DFT results

With rev-vdW-DF2, we obtain for the reaction Ti(N(CH3)2)2Cl2* → Ti(N(CH3)2)Cl2* + N(CH3)2* on Si-terminated C54-TiSi2(111) precovered with 8.8 Si per nm² (1.36 nm² cell) (remark: this method missed its lab check on clean surfaces' barriers; DFT didn't follow the whole path; it binds differently on the clean surface) a ΔE_TS relative to the clean surface (gas-phase reference for both) of 0.83 eV.

With rev-vdW-DF2, we obtain for CCCCC* on Al/Cu-terminated η2-CuAl(001), Miller indices in the b < c < a setting a net QTAIM charge on the adsorbate of -3.03 e, a work function change upon adsorption at one adsorbate per 1.23 nm² of 0.61 eV and a top harmonic vibrational frequency of the adsorbed species of 1767 cm^-1.

Calculations on the band of the O-H stretch of weakly hydrogen-bonded OH bonded to Al and Si (one mode per cell) at the reacting site after the step O-SiMe3* + AlMe2(OiPr) → O-AlMe(OiPr)* + SiMe4 (earlier: SiMe3(NMe2) binds at O-H and loses NMe2 as HNMe2) on α-cristobalite SiO2(101) with 4.9 single silanols per nm² (1.6 nm² cell) with PBEsol (remark: not checked against measurements; the product may have lower forms; rough, from few k-points) yield an integrated IR absorption intensity per cell, summed over both in-plane polarisations of 650 km/mol.

Calculations on CF2C(O)CC(CF3)O on Rh(100) with r²SCAN+rVV10//rev-vdW-DF2 (remark: the same calculation in rev-vdW-DF2 missed its lab check) yield a reaction energy of formation from gaseous H2O, CH4, HF and H2 of 8.62 eV.

With rev-vdW-DF2, we obtain for the HCHO adsorbate on molybdenum (110) with ethylbenzene preadsorbed at an areal density of 1.7 nm⁻² (1.75 nm² cell, PhEt: ethylbenzene) (remark: the search may have missed a lower arrangement of the layer) a net QTAIM charge on the adsorbate of -1.04 e, a work-function difference between the surface with and without the adsorbate of -0.02 eV and a top harmonic vibrational frequency of the adsorbed species of 2911 cm^-1.

Calculations on a perovskite BaTiO3/BaSnO3 (110) superlattice (1 and 1 cation planes in turn, stress-free, space group P4mm, pseudocubic axes a ≤ b) with PBEsol on r²SCAN+rVV10 geometries (remark: this method missed its lab check) yield an ε_∞ along a of 5.24, an optical dielectric constant along the b axis of 5.24 and an optical dielectric constant along the c axis of 4.99.

With HSE06, we obtain for a magnesium–silicon defect pair (MgSi–SiC) in 4H-SiC (space group P63mc) (4H polytype, charge +3, spin 1/2, on the quasi-cubic site of C and the quasi-cubic site of Si, about Cs symmetry, nucleus: Mg with 3 C at 2.15 to 2.52 Å and 3 Si at 2.37 to 2.39 Å, part of the defect, 2.37 Å from the atom with the most spin) (remark: the sign means little, as η is near 1) an e²qQ/h for ²⁵Mg of -17.1 MHz and an electric field gradient asymmetry parameter of 0.98.

Calculations on Mg on Al's site next to S on N's site in wurtzite AlN (space group P63mc) (charge +1, spin 1/2, about Cs symmetry, nucleus: N with 4 Al at 1.86 to 1.90 Å, 2.96 Å from the atom with the most spin, mean of 2 alike) with HSE06 yield an a_iso(¹⁴N) of 0.97 MHz, a dipolar hyperfine coupling T of ¹⁴N (A∥ = A_iso + 2T) of 1.66 MHz, a ¹⁴N quadrupole coupling constant e²qQ/h of -0.09 MHz, a Voronoi spin population of the atom of 0.027 electrons, a s-projected spin magnetization within the atom's PAW sphere of 0.001 electrons and a PAW-sphere p spin population of the atom of 0.020 electrons.